DFT results

Task: estimate the r²SCAN result for Mn1 Pt1 Rh1 Sc1 (F$\bar{4}$3m, no. 216).
Answer: states at Fermi level with spin-orbit coupling 0.32 per eV per atom and cohesive energy with spin-orbit coupling 5.31 eV/atom

Q: What does r²SCAN give for Bi4 Pd15 V1 (P4/mmm, no. 123)?
A: The states at Fermi level with spin-orbit coupling is 0.70 per eV per atom.

Task: estimate the r²SCAN result for Au6 Ba1 Sr2 (P6/mmm, no. 191).
Answer: states at Fermi level with spin-orbit coupling 0.32 per eV per atom

Q: What does r²SCAN give for Bi2 Mg1 Pd2 Zr1 (I$\bar{4}$2d, no. 122)?
A: The states at Fermi level with spin-orbit coupling is 0.012 per eV per atom.